Ni7O8 in Fm-3m, gap: G0W0, wavelength: 589, thickness: 500 by r²SCAN with independent particles and G0W0's gap -> α at λ = 589 nm 1.67 per μm, maximum theoretical power conversion efficiency (PCE) of a solar absorber layer 500 nm thick 20.7 %, independent-particle electronic dielectric constant 6.83
SrLa2Bi2O2 in I4/mmm by r2SCAN -> net magnetic moment μ 0.0 μ_B/atom
Rh2Sb (1 1 1) surface in Fm-3m by r2SCAN -> specific surface energy 1.5 J/m^2
Sc3HfN4 in Pm-3m, spin-orbit: if heavy by the Boltzmann equation for a metal (on r²SCAN's electron-phonon coupling, with PBEsol's spin-orbit correction) -> phonon-limited electrical resistivity at 300 K 11.31 μΩ·cm, ρph(300 K) along the best-conducting direction (r2SCAN, SOC-corrected where applicable) 11.31 μΩ·cm, maximum-to-minimum directional resistivity ratio from r2SCAN with any spin-orbit coupling correction 1.00, electronic mean free path ℓ at T = 300 K from r²SCAN, with any spin–orbit coupling correction included 16.4 nm, electron Drude lifetime τD at T = 300 K from r2SCAN, with spin–orbit correction if any 16.9 fs, line resistivity at 8 nm linewidth and 300 K (square cross-section, r2SCAN with any spin-orbit coupling correction) 25.4 μΩ·cm
ZrSn2O6 (0 1 0) surface in Pbcn by r2SCAN -> specific surface energy 1.5 J/m^2
CaInGaO4 in Pnma by r2SCAN -> mean atomic volume 11 Å^3/atom
TaFe2Ru9Ga6 in P-31m by r2SCAN -> ρ 11.00 g/cm³, formation energy with respect to competing phases 14 meV/atom, E_coh per atom 5.41 eV per atom, density of states at the Fermi energy 0.72 per eV per atom
CaNiGa2 in Cmcm by r²SCAN+rVV10 -> net magnetic moment μ 0.0 μ_B/atom
Cu2MgSnTe4 in I-4, temperature: 300 by Boltzmann equation in PET-MAD, on a structure that the potential relaxed and DFT didn't -> mean phonon thermal conductivity κph at 300 K from the Peierls-Boltzmann equation with a learned interatomic potential 7.62 W/mK, largest principal value of the lattice thermal conductivity tensor at 300 K (machine learning interatomic potential, phonon BTE) 7.76 W/mK, MLIP-BTE phonon thermal conductivity at 300 K, minimised over all directions 7.35 W/mK, max-to-min anisotropy ratio of the phonon thermal conductivity at 300 K from BTE calculations with a machine-learned force field 1.06, directionally averaged lattice thermal conductivity κL of the isotopically pure crystal at 300 K from the phonon BTE with an ML potential 7.78 W/mK, average phonon linewidth-to-frequency ratio at 300 K from the Boltzmann transport equation with a machine-learned interatomic potential 1.37 %
Ti4NbN4 in P3m1 by r2SCAN -> shear modulus μ 155 GPa, modulus of elasticity in tension 390 GPa
V2MoSi (2 1 0) surface in P42/mmc by r2SCAN -> specific surface energy 2.9 J/m^2
dithionitronium hexafluoroarsenate in C2/m by rev-vdW-DF2 -> mean atomic volume 16 Å^3/atom
CsRb2Hf3Ge3TaO16 in Cmc21 by r²SCANh (remark: without LO-TO splitting) -> highest-frequency Γ mode without LO–TO splitting 897 1/cm
thallium hexafluorophosphate in P63/mmc by r²SCAN+rVV10 -> ρ 5.09 g/cm³, formation energy with respect to competing phases 7 meV/atom, E_coh per atom 4.11 eV per atom; vs measured: TlPF6 (cubic, Fm-3m): density = 4.6 g/cm³
AuPo2Te3 in Cmcm by r²SCAN, intrinsic part, bands filled at 300 K -> r2SCAN SHC -150 ħ/e S/cm, r2SCAN spin Hall conductivity with spin polarization parallel to the spin current 506 ħ/e S/cm
Na3AgCu4O8 in P2/m by r²SCAN+U -> K0 80 GPa